First-principles data

With rev-vdW-DF2, we obtain for CH3CHCH2(ads) on (Al,Co)-terminated CoAl(110) with AlCl(ads) already present at 6.6 nm⁻² (cell cross-section 0.91 nm^2) a shortest C–Co bond length between adsorbate and surface of 2.02 Å, a shortest C–Al bond length between adsorbate and surface of 2.22 Å, a shortest H–Co bond length between adsorbate and surface of 1.68 Å, a longest C-H bond length in the adsorbate of 1.20 Å and a longest C–C bond in the adsorbed species of 1.51 Å.